Simulation summary

According to PBEsol, Ru_{i} diffusion in theta-Al2O3 (path: the lowest for long-range travel along one line, charge +1) (remark: the supercell may bias an open shell's anisotropy; not checked against measurements) has a ∂Em/∂ε_biax in the (001) plane, tensile strain positive of 27 meV/% and a dE_m/dε (uniaxial stress ∥ [100], tensile ε > 0) of 35 meV/%.